Q: What does Stillinger-Weber (force field) give for ordered Cd0.75Hg0.25S0.25Se0.75 in Pm, No. 6?
A: The modulus of rigidity (Hill average) is 29.82 GPa, the isotropic Young's modulus in the Voigt–Reuss–Hill (VRH) scheme is 75.85 GPa, the Hill-averaged Poisson ratio is 0.272, the longitudinal acoustic velocity (polycrystalline average) is 3.920 km/s, the isotropic aggregate VS is 2.195 km/s and the Debye temperature from elastic constants is 242.3 K.

Task: estimate the r2SCAN+D3(BJ) result for elemental sulfur (S) in P3221, No. 154 (under an applied pressure of 1 GPa).
Answer: harmonic average of the effective mass of holes over crystal directions 1.327 m_e